Formula & Space group & expt. & Theory & Remark & Heat of formation [eV atom⁻¹] \\
\hline
CaClI & C2/m & - & r²SCAN+D3(BJ) & - & -2.44 \\
ordered LaAl0.25Ga0.75 & Cm, monoclinic & - & MACE-MPA-0 (machine-learned potential) & - & -0.55 \\
Zr4AuCu & Cmmm & - & HSE06 hybrid DFT & - & -0.29 \\
ordered MgS0.5Se0.5 & P-4m2, tetragonal & - & rSCAN & doubtful: it includes the strain energy of another functional's geometry & -1.16 \\
Zn2PdNiAs2 & P-4m2, tetragonal & - & WC & - & -0.26 \\
Cu4ZnRh & F-43m, cubic & - & optB86b-vdW & - & 0.05 \\
CdS & P3221, trigonal & CdS (α (hexagonal), P63mc): formation enthalpy -162 kJ/mol (298 K) & RPA@r²SCAN & doubtful: it includes the strain energy of another functional's geometry & -0.76 \\
Mg2CaAsSb & P3m1, trigonal & - & vdW-DF & - & -0.90 \\
ordered Y3Sn0.5Ge0.5C & Fm-3m, cubic & - & WC & - & -0.68 \\
NiPtMoV & Pmmm, orthorhombic & - & SCAN & - & -0.41 \\
NiVBaAs2 & I-4m2, tetragonal & - & DFT-LDA & doubtful: it includes the strain energy of another functional's geometry & -0.74 \\
V5Ir & Cmmm & - & HSE06 hybrid DFT & - & -0.41 \\
Pt2W & I4/mmm, tetragonal & - & PET-MAD-S 1.6 (machine-learned potential) & - & -0.22 \\
IrCsSe2 & P63/mmc, hexagonal & - & optB88-vdW & - & -0.60 \\
InMo3 & P4/mmm, tetragonal & - & HSE06 hybrid DFT & - & 0.27 \\
Al4PtIr3 & P4/mmm, tetragonal & - & HSE06 hybrid DFT & doubtful: it includes the strain energy of another functional's geometry & -1.14 \\
AlPtMo3Ti3 & R3, rhombohedral & - & r²SCAN+D3(BJ) & - & -0.43 \\
Ba2Rh2Zn & R-3m & - & DFT-LDA & doubtful: it includes the strain energy of another functional's geometry & -0.15 \\
Rh2CdHg3 & Cmmm & - & MS0 & - & 0.08 \\
Nb6C3N & R3, rhombohedral & - & optB88-vdW & doubtful: it includes the strain energy of another functional's geometry & -0.73 \\
Nb3S5Se & P3m1 & - & r²SCAN+D3(BJ) & - & -1.23 \\
AlCuNiZr & P-6m2, hexagonal & - & DFT (PBEsol) & - & -0.51 \\
Ga2CaAs2O7 & R32, rhombohedral & - & r²SCAN+D3(BJ)-ATM & doubtful: it includes the strain energy of another functional's geometry & -2.00 \\
MgLaIr2Ge2 & P-3m1 & - & r2SCAN meta-GGA & - & -0.74 \\